First-principles data

According to r2SCAN meta-GGA, Mo3Ti2 (C2/m) has a mean distance between the titanium site and the 14 closest atoms of 2.932 Å.